Computed values

1. an O vacancy with added 2 Cl near the interface of amorphous SiO2 on amorphous InGaZnO4 (model 2), 1.2 Å into the amorphous InGaZnO4 from interface 1: HISS (remark: one site in one model; shallow levels aren't counted; includes a wider rearrangement of the stack) stable charge with the Fermi level at the VBM of amorphous InGaZnO4 2 e, stable charge with the Fermi level at the CBM of amorphous InGaZnO4 0.00 e
2. oxygen vacancy with 2 incorporated hydrogen atoms near the interface of amorphous Al2O3 on amorphous InGaZnO4, 0.4 Å from interface 2 on the amorphous Al2O3 side: HISS (remark: one site in one model; shallow levels aren't counted; the passivant doesn't stay bonded at the defect; includes a wider rearrangement of the stack) stable charge with the Fermi level at the VBM of amorphous InGaZnO4 4 e, stable charge with the Fermi level at the CBM of amorphous InGaZnO4 2 e